- BiSbTe3, sheet: HSEsol calculated smallest direct gap 1.341 eV
- SeTeW, atomically thin sheet, two layers, turned 180°, Te over W: HSE06 calculated smallest direct gap 1.379 eV
- CdI₂, atomically thin sheet, two layers, parallel, I over I: HSE06@PBE calculated smallest direct gap 3.449 eV
- InSe, sheet, two layers, turned 180°, Se over a hollow: HSEsol calculated smallest direct gap 1.677 eV
- Bi2Te3, sheet, two layers, turned 180°, Te over Te: r2SCAN+rVV10 calculated smallest direct gap 1.318 eV
- InGaTe2, sheet, two layers, parallel, Te over a hollow: HSEsol calculated smallest direct gap 1.491 eV
- CGe, atomically thin sheet, two layers, turned 180°, C over C: HSE06 calculated smallest direct gap 2.576 eV
- HgPbTe₂, atomically thin sheet, two layers, parallel, Te over Te: r2SCAN+rVV10 calculated smallest direct gap 0.595 eV
- Bi₂GeTe₄, atomically thin sheet, two layers, parallel, Te over Bi: HSE06@PBE calculated smallest direct gap 1.082 eV
- GaS, sheet, two layers, turned 180°, S over Ga: HSE06@PBE calculated smallest direct gap 3.211 eV
- AsBrZr, atomically thin sheet: HSE06@PBE calculated smallest direct gap 2.525 eV
- ordered In₀.₅Ga₀.₅S, atomically thin sheet, two layers, parallel, S over S: HSE06@PBE calculated smallest direct gap 2.429 eV
- ZrSSe, sheet, two layers, turned 180°, S over S: HSEsol calculated smallest direct gap 1.933 eV
- BiSSbTe₂, atomically thin sheet, two layers, turned 180°, Te over Te: HSE06 calculated smallest direct gap 1.190 eV
- BiS₄SbSn, atomically thin sheet, two layers, parallel, S over S: PBE0@PBE calculated smallest direct gap 1.664 eV
- BiSbSeTe₂, atomically thin sheet, two layers, turned 180°, Te over Bi: HSE06@PBE calculated smallest direct gap 0.801 eV
- Y2Te2Se, sheet, two layers, parallel, Te over Y: HSE06 calculated smallest direct gap 1.936 eV
- In2SeS, sheet: HSE06@PBE calculated smallest direct gap 2.588 eV
- Sc₂SeTe₂, atomically thin sheet, two layers, parallel, Te over Se: LDA calculated smallest direct gap 0.870 eV
- CdBr2, sheet, two layers, parallel, Br over a deeper Br: HSE06 calculated smallest direct gap 4.263 eV
- MoSSe, atomically thin sheet, two layers, turned 180°, Se over S: LDA calculated smallest direct gap 1.035 eV
- Sb₂SeTe₂, atomically thin sheet, two layers, turned 180°, Te over Sb: HSE06@PBE calculated smallest direct gap 0.680 eV
- Br₂Pb, atomically thin sheet, two layers, parallel, Br over a deeper Br: HSE06@PBE calculated smallest direct gap 3.596 eV
- AsBrCd₂, atomically thin sheet: HSE06 calculated smallest direct gap 0.632 eV
- ordered AlSe₀.₅S₀.₅, atomically thin sheet, two layers, parallel, Se over S: r2SCAN+D3(BJ) calculated smallest direct gap 2.882 eV
- GeBi2SeTe3, sheet: LDA calculated smallest direct gap 0.810 eV
- HgGeSe2, sheet, two layers, turned 180°, Se over Se: rev-vdW-DF2 (remark: doubtful: the gap is so narrow that the bands may be crossed or inverted) calculated smallest direct gap 0.127 eV
- S₂Sn, atomically thin sheet, two layers, parallel, S over a deeper S: HSE06+D3(BJ) calculated smallest direct gap 2.604 eV
- BP, atomically thin sheet, two layers, turned 180°, B over B: revTPSS calculated smallest direct gap 0.559 eV
- Sb₂Se₂Te, atomically thin sheet, two layers, parallel, Se over Se: LDA calculated smallest direct gap 0.435 eV
- BrPZn₂, atomically thin sheet: PBE+D3(BJ) calculated smallest direct gap 0.395 eV
- SnSSe, sheet, two layers, parallel, Se over Se: LDA calculated smallest direct gap 1.056 eV